Formula & Space group & System & lab value & Functional & Remark & Result \\
\hline
Sr₄PbTe₃Se₂ & Cm, no. 8 & - & - & r2SCAN+rVV10 & doubtful: it includes the strain energy of another functional's geometry & enthalpy of formation -1.8 eV/atom \\
LaBr2 & R3m & +1.2% biaxial strain in the (0001) plane & - & HSE06+D3(BJ) & - & lowest zone-center optical phonon frequency (negative if imaginary) -66.75 cm^-1 \\
ZrNi₆Al & P4/mmm, no. 123 & (110) biaxial strain, ε = +1.5% & - & GGA-PBEsol & - & calculated band gap Eg 0.0 eV \\
ZrAgAu & I4mm, no. 107 & - & - & GGA-PBEsol & - & enthalpy of formation -0.4 eV/atom \\
Al₂Sc₃N₅ & C2/m, no. 12 & - & - & PET-MAD-S 1.6 (machine-learned potential) & - & mean atomic volume 10 Å³/atom \\
VNi & P2₁/m, no. 11 & -1.6% strain applied along the [010] axis & - & MEAM (force field) & without LO-TO splitting & highest-frequency Γ mode without LO–TO splitting 358 cm^-1 \\
AgHg₂ScSe₃S & Cm, no. 8 & - & - & r2SCAN+rVV10 & - & hole effective mass (harmonic mean over directions) 0.658 m_0 \\
KNaAu2Se2 & Amm2 & - & - & r²SCAN & - & hole effective mass (harmonic mean over directions) 0.785 m_0 \\
gold(I) cyanide & P6mm, no. 183 & - & - & HSE06+D3 & - & mean atomic volume 18 Å³/atom \\
BiSO & I4/mmm & - & - & BEEF-vdW & - & hole effective mass (harmonic mean over directions) 0.339 m_0 \\
Pt₂CdGa & P4/mmm, no. 123 & - & - & DFT-LDA & - & enthalpy of formation -0.5 eV/atom \\
Co₂FeSi & Fm3̄m, no. 225 & - & - & OFR2 & - & mean atomic volume 11 Å³/atom \\
zinc blende aluminum arsenide & - & (111) biaxial strain, ε = +2% & unstrained AlAs (F-43m): smallest direct gap 2.9 eV (300 K) & DSH & - & calculated lowest direct band-gap energy E_dir 2.628 eV \\
SrGeN₂ & I4̄2d, no. 122 & - & - & HSE06+BSE & - & n(589 nm) with excitonic effects 2.500 \\
Ca₃PdAg₂ & P4/mmm, no. 123 & - & - & HSE & - & enthalpy of formation -0.4 eV/atom \\
K₂NaRbAg₂Bi₂ & Pm, no. 6 & - & - & GGA-PBEsol & doubtful & mean electronic dielectric constant ε∞ 9.883; long-wavelength refractive index n∞ averaged over polarisation directions 3.144 \\